Simulation summary

According to HSE06 on r2SCAN+rVV10 geometries, antipolar orthorhombic (Pbca) Hf0.5Zr0.5O2 with La on 3.12% of the cation sites, Y on 3.12% of the cation sites and compensating vacancies on 1.56% of the O sites (stress-free, one quasi-random Hf15Zr15LaYO63 cell) (remark: not checked against measurements) has a total energy relative to the ferroelectric orthorhombic phase (Pca21) of -9.2 meV per formula unit. At the r2SCAN-D4//ωB97X-D3(BJ) level, gaseous FeCl2(CO)2 (name: dicarbonyldichloroiron) shows an Eel(S = 1) − Eel(S = 2) of 0.22 eV. According to rev-vdW-DF2, Te substitutional at the S site of freestanding single-layer 1T-ZrS2 (remark: a lower bound, as the guest's own compounds aren't counted; not checked against measurements) has a zero-charge defect formation energy, zirconium-rich growth conditions, solid Te as reference phase of -1.18 eV and a zero-charge defect formation energy, sulfur-rich growth conditions, solid Te as reference phase of 1.17 eV. According to scalar-relativistic r2SCAN, the isolated neutral Sr–Cd diatomic system (for the lowest-energy unrestricted determinant found) has a ⟨S²⟩ at 2.2 Å of 2.01, a ⟨S²⟩ at 2.4 Å of 2.01, a ⟨S²⟩ at 2.6 Å of 2.01, a ⟨S²⟩ at 2.8 Å of 0.00, a ⟨S²⟩ at 3 Å of 0.00 and a ⟨S²⟩ at 3.25 Å of 0.00. At the r2SCAN+rVV10 level, a single adatom of Mo on the Cu(111) substrate capped with one pseudomorphic Ru layer (remark: this method missed its lab check on metal adatoms; the adatom is partly embedded, or the surface buckles under it; the slab's magnetism may be an artefact; the added element's arrangement is assumed) shows an adatom adsorption energy E_ads (gas-phase atom as zero, negative if bound) of -6.455 eV. According to ωB97M-V/SMD//B3LYP-D4, the Si–Si cleavage step in silicon wet etching by aqueous OH⁻ with N(CH3)4⁺ (cluster model Si(SiH3)F2-SiH3) (associative reaction path, 1 M etchant as a preformed complex, 3 added explicit waters) (remark: this method missed its lab check; the change with temperature is unreliable) has an activation free energy at 80 °C (largest rise from the reactants or any earlier minimum) of 40.4 kJ/mol and a lg(k/s⁻¹) per bond from Eyring theory at 80 °C and c(preassociated etchant) = 1 mol/L of 6.9. At the r2SCAN+rVV10 level, rutile-phase TiO2 containing 1 Al and 1 Ta in place of Ti atoms per 8 formula units (IrO2-clamped (110) epitaxial film, most stable arrangement identified, space group Cm, ideal rutile axis convention with a ≤ b) (remark: not checked against measurements; for one orientation of the dopants; undoped rutile TiO2 comes out much too soft; includes local shifts around the defects) shows an average polar displacement of Ti along a of 0.039 Å, a b component of the average Ti polar displacement of 0.039 Å and an average polar displacement of Ti along c of 0.139 Å. According to B2GP-PLYP-D3(BJ)//ωB97X-D3(BJ), the capture of a free electron by vapor-phase SiH2(OH2) with dissociation to SiH2⁻ + H2O (remark: not checked against measurements) has a thermochemical reaction threshold ΔE(0 K) of -0.47 eV. According to HSE06 on r2SCAN geometries, a Zn atom (with a share of the trapped electrons; neighbours O at 1.92 and 1.94 Å; nearest metal Ga at 2.55 Å; 1.4 Å from the defect) at an O vacancy (charge 0; the missing O was bonded to 1 Ga and 2 Zn; nearest metals Zn at 1.4 Å, Zn at 1.6 Å, Ga at 1.6 Å, Zn at 3.5 Å and Ga at 3.6 Å) in low-density a-InGaZnO4 model with ρ = 5.24 g·cm⁻³ (remark: such values missed their lab check; a learned potential made the glass) has a C_Q(⁶⁷Zn) of 44.9 MHz and a quadrupole asymmetry parameter η of 0.21. At the transition-state theory on optB88-vdW//r2SCAN+rVV10 level, H2 adsorbed on methyl-terminated amorphous SiO2 (model SiOCH, 2.8 Si-CH3 nm⁻² and 1.4 OH nm⁻²) with MoCl5 chemisorbed via O-H* + MoCl5 → O-MoCl4* + HCl (supercell area of 1.45 nm²) (remark: not checked against measurements; one patch of a glass that a learned potential made; the reference surface relaxed to a lower form; the slab may have a lower form) shows a log10 of the first-order rate constant for molecular desorption in s⁻¹ at 150 °C of 12.3, a log10 of the first-order rate constant for molecular desorption in s⁻¹ at 250 °C of 12.2, a log10 of the first-order rate constant for molecular desorption in s⁻¹ at 350 °C of 12.1 and a log10 of the first-order rate constant for molecular desorption in s⁻¹ at 450 °C of 12.1. According to LAK, LaRh2B2C (I4/mmm) (r2SCAN structure) has an average Fermi velocity of 5.96 ×10⁵ m/s. According to rev-vdW-DF2, CCC adsorbate on PtSi(011) with Si termination, indexed with axes b < a < c (remark: the surface itself rearranges) has a closest C(ads)–Si(surf) contact of 1.86 Å, a closest C(ads)–Pt(surf) contact of 2.32 Å and a maximum C–C bond distance in the adsorbate of 1.40 Å.